Ba₄KB₃N₆ (space group No. 229)
functional: DFT-r2SCAN
electrons per atom (filled shells, N 2p): 4.4
band centre from the valence band top (filled shells, N 2p): -2.02 eV